Computed values

Within DFT-r2SCAN, Sr2Pd3InSn4 [P-4m2] is found to have an imaginary part of the interband dielectric function at 3 eV of 8.9 and an imaginary part of the interband dielectric function at 5 eV of 6.0.

ScMgInGa [Pmmm] was studied in DFT-r2SCAN, where its imaginary part of the interband dielectric function at 3 eV equals 12 and its imaginary part of the interband dielectric function at 5 eV equals 8.9.

Within DFT-r2SCAN, Ca5Mg2Ga [Pbam] is found to have an imaginary part of the interband dielectric function at 3 eV of 3.5 and an imaginary part of the interband dielectric function at 5 eV of 2.9.

Within DFT-r2SCAN, Ca2Ag4InAl3 [P-4m2] is found to have an imaginary part of the interband dielectric function at 0.5 eV of 96, an imaginary part of the interband dielectric function at 0.75 eV of 45, an imaginary part of the interband dielectric function at 1 eV of 22, an imaginary part of the interband dielectric function at 1.25 eV of 19, an imaginary part of the interband dielectric function at 1.5 eV of 15 and an imaginary part of the interband dielectric function at 2 eV of 13.

LuAlSi [Cmcm] was studied in DFT-r2SCAN, where its imaginary part of the interband dielectric function at 0.5 eV equals 18, its imaginary part of the interband dielectric function at 0.75 eV equals 19, its imaginary part of the interband dielectric function at 1 eV equals 29, its imaginary part of the interband dielectric function at 1.25 eV equals 27, its imaginary part of the interband dielectric function at 1.5 eV equals 25 and its imaginary part of the interband dielectric function at 2 eV equals 25.

TiVS4 [C2/m] was studied in r2SCAN+rVV10, where its imaginary part of the interband dielectric function at 3 eV equals 6.0 and its imaginary part of the interband dielectric function at 5 eV equals 9.9.

HfNiRhPd [Pmmm] was studied in DFT-r2SCAN, where its imaginary part of the interband dielectric function at 0.5 eV equals 19, its imaginary part of the interband dielectric function at 0.75 eV equals 22, its imaginary part of the interband dielectric function at 1 eV equals 21, its imaginary part of the interband dielectric function at 1.25 eV equals 14, its imaginary part of the interband dielectric function at 1.5 eV equals 16 and its imaginary part of the interband dielectric function at 2 eV equals 25.

Within DFT-r2SCAN, Ca2Pd5Cu5 [Pmmm] is found to have an imaginary part of the interband dielectric function at 3 eV of 10 and an imaginary part of the interband dielectric function at 5 eV of 4.9.

Ca4InSi [C2/c] was studied in DFT-r2SCAN, where its imaginary part of the interband dielectric function at 0.5 eV equals 21, its imaginary part of the interband dielectric function at 0.75 eV equals 39, its imaginary part of the interband dielectric function at 1 eV equals 31, its imaginary part of the interband dielectric function at 1.25 eV equals 26, its imaginary part of the interband dielectric function at 1.5 eV equals 23 and its imaginary part of the interband dielectric function at 2 eV equals 12.

Within DFT-r2SCAN, Y2Rh5P2 [P4/mmm] is found to have an imaginary part of the interband dielectric function at 0.5 eV of 26, an imaginary part of the interband dielectric function at 0.75 eV of 48, an imaginary part of the interband dielectric function at 1 eV of 42, an imaginary part of the interband dielectric function at 1.25 eV of 37, an imaginary part of the interband dielectric function at 1.5 eV of 35 and an imaginary part of the interband dielectric function at 2 eV of 25.

Within DFT-r2SCAN, LaCo2 [P6/mmm] is found to have an imaginary part of the interband dielectric function at 0.5 eV of 38, an imaginary part of the interband dielectric function at 0.75 eV of 31, an imaginary part of the interband dielectric function at 1 eV of 21, an imaginary part of the interband dielectric function at 1.25 eV of 31, an imaginary part of the interband dielectric function at 1.5 eV of 28 and an imaginary part of the interband dielectric function at 2 eV of 36.

Within DFT-r2SCAN, CaHfAu2 [P4/mmm] is found to have an imaginary part of the interband dielectric function at 0.5 eV of 42, an imaginary part of the interband dielectric function at 0.75 eV of 18, an imaginary part of the interband dielectric function at 1 eV of 21, an imaginary part of the interband dielectric function at 1.25 eV of 16, an imaginary part of the interband dielectric function at 1.5 eV of 8.6 and an imaginary part of the interband dielectric function at 2 eV of 11.

Sr2ZnSn3 [P63/mmc] was studied in DFT-r2SCAN, where its imaginary part of the interband dielectric function at 3 eV equals 18 and its imaginary part of the interband dielectric function at 5 eV equals 5.5.

Ta2Ru5P [Pbam] was studied in DFT-r2SCAN, where its imaginary part of the interband dielectric function at 0.5 eV equals 63, its imaginary part of the interband dielectric function at 0.75 eV equals 42, its imaginary part of the interband dielectric function at 1 eV equals 27, its imaginary part of the interband dielectric function at 1.25 eV equals 29, its imaginary part of the interband dielectric function at 1.5 eV equals 30 and its imaginary part of the interband dielectric function at 2 eV equals 26.

Within DFT-r2SCAN, BaRh2Al3 [Cmcm] is found to have an imaginary part of the interband dielectric function at 0.5 eV of 55, an imaginary part of the interband dielectric function at 0.75 eV of 55, an imaginary part of the interband dielectric function at 1 eV of 34, an imaginary part of the interband dielectric function at 1.25 eV of 26, an imaginary part of the interband dielectric function at 1.5 eV of 20 and an imaginary part of the interband dielectric function at 2 eV of 13.

Within DFT-r2SCAN, Pd3Au2Bi [Cmmm] is found to have an imaginary part of the interband dielectric function at 3 eV of 12 and an imaginary part of the interband dielectric function at 5 eV of 6.5.

Within DFT-r2SCAN, Ca2ZrPt4Ge3 [P-4m2] is found to have an imaginary part of the interband dielectric function at 3 eV of 9.6 and an imaginary part of the interband dielectric function at 5 eV of 8.4.

Within DFT-r2SCAN, IrCu5Ga2 [Pbam] is found to have an imaginary part of the interband dielectric function at 3 eV of 13 and an imaginary part of the interband dielectric function at 5 eV of 8.5.

Within DFT-r2SCAN, Zr4InC2Bi [P-6m2] is found to have an imaginary part of the interband dielectric function at 0.5 eV of 57, an imaginary part of the interband dielectric function at 0.75 eV of 41, an imaginary part of the interband dielectric function at 1 eV of 33, an imaginary part of the interband dielectric function at 1.25 eV of 24, an imaginary part of the interband dielectric function at 1.5 eV of 21 and an imaginary part of the interband dielectric function at 2 eV of 18.

Within DFT-r2SCAN, YNi5Ge2 [Immm] is found to have an imaginary part of the interband dielectric function at 0.5 eV of 80, an imaginary part of the interband dielectric function at 0.75 eV of 57, an imaginary part of the interband dielectric function at 1 eV of 46, an imaginary part of the interband dielectric function at 1.25 eV of 38, an imaginary part of the interband dielectric function at 1.5 eV of 30 and an imaginary part of the interband dielectric function at 2 eV of 15.

LaYIr2Al [Imm2] was studied in DFT-r2SCAN, where its imaginary part of the interband dielectric function at 3 eV equals 17 and its imaginary part of the interband dielectric function at 5 eV equals 7.8.

TiMoSi [Pnma] was studied in DFT-r2SCAN, where its imaginary part of the interband dielectric function at 0.5 eV equals 66, its imaginary part of the interband dielectric function at 0.75 eV equals 41, its imaginary part of the interband dielectric function at 1 eV equals 33, its imaginary part of the interband dielectric function at 1.25 eV equals 28, its imaginary part of the interband dielectric function at 1.5 eV equals 25 and its imaginary part of the interband dielectric function at 2 eV equals 28.

Hf6Pd7Ga16 [Fm-3m] was studied in DFT-r2SCAN, where its imaginary part of the interband dielectric function at 3 eV equals 16 and its imaginary part of the interband dielectric function at 5 eV equals 10.

Ta4RuRh5 [P-1] was studied in DFT-r2SCAN, where its imaginary part of the interband dielectric function at 3 eV equals 25 and its imaginary part of the interband dielectric function at 5 eV equals 15.

Within DFT-r2SCAN, Ni2GaAs [P21/c] is found to have an imaginary part of the interband dielectric function at 0.5 eV of 62, an imaginary part of the interband dielectric function at 0.75 eV of 38, an imaginary part of the interband dielectric function at 1 eV of 28, an imaginary part of the interband dielectric function at 1.25 eV of 29, an imaginary part of the interband dielectric function at 1.5 eV of 27 and an imaginary part of the interband dielectric function at 2 eV of 21.

Within DFT-r2SCAN, Y2Sc3S4 [P-3m1] is found to have an imaginary part of the interband dielectric function at 0.5 eV of 121, an imaginary part of the interband dielectric function at 0.75 eV of 40, an imaginary part of the interband dielectric function at 1 eV of 18, an imaginary part of the interband dielectric function at 1.25 eV of 13, an imaginary part of the interband dielectric function at 1.5 eV of 11 and an imaginary part of the interband dielectric function at 2 eV of 6.4.

Within DFT-r2SCAN, SrPd2ZnGa [I-4m2] is found to have an imaginary part of the interband dielectric function at 0.5 eV of 33, an imaginary part of the interband dielectric function at 0.75 eV of 62, an imaginary part of the interband dielectric function at 1 eV of 27, an imaginary part of the interband dielectric function at 1.25 eV of 27, an imaginary part of the interband dielectric function at 1.5 eV of 20 and an imaginary part of the interband dielectric function at 2 eV of 9.5.

Within DFT-r2SCAN, Ni6Zn5In [Immm] is found to have an imaginary part of the interband dielectric function at 0.5 eV of 28, an imaginary part of the interband dielectric function at 0.75 eV of 25, an imaginary part of the interband dielectric function at 1 eV of 21, an imaginary part of the interband dielectric function at 1.25 eV of 21, an imaginary part of the interband dielectric function at 1.5 eV of 19 and an imaginary part of the interband dielectric function at 2 eV of 11.

Within DFT-r2SCAN, Hf3Zr3TiN8 [R-3m] is found to have an imaginary part of the interband dielectric function at 3 eV of 6.7 and an imaginary part of the interband dielectric function at 5 eV of 5.5.

Ca3Zn9In2 [Immm] was studied in DFT-r2SCAN, where its imaginary part of the interband dielectric function at 3 eV equals 11 and its imaginary part of the interband dielectric function at 5 eV equals 4.3.

Ti6TaIr5 [Cmmm] was studied in DFT-r2SCAN, where its imaginary part of the interband dielectric function at 0.5 eV equals 53, its imaginary part of the interband dielectric function at 0.75 eV equals 46, its imaginary part of the interband dielectric function at 1 eV equals 44, its imaginary part of the interband dielectric function at 1.25 eV equals 42, its imaginary part of the interband dielectric function at 1.5 eV equals 39 and its imaginary part of the interband dielectric function at 2 eV equals 34.

Within DFT-r2SCAN, Y5AsS4 [Immm] is found to have an imaginary part of the interband dielectric function at 0.5 eV of 21, an imaginary part of the interband dielectric function at 0.75 eV of 5.7, an imaginary part of the interband dielectric function at 1 eV of 2.6, an imaginary part of the interband dielectric function at 1.25 eV of 1.6, an imaginary part of the interband dielectric function at 1.5 eV of 1.2 and an imaginary part of the interband dielectric function at 2 eV of 0.99.